DFT results

## Si–O bond scission of Si(CH3)2–O by aqueous HF2⁻ in cyclic Si(CH3)2O(SiH2O) (cluster model for a low-dielectric-constant organosilicate), 3 further explicit waters, etchant at 1 mol/L, associative path
ωB97M-V/SMD//B3LYP-D4 results
remark: this method missed its lab check; no saddle was found, so a constrained structure stands in for it
Gibbs energy of the second transition state relative to the separated reactants (Si-O breaks, 25 °C): 11.3 kJ/mol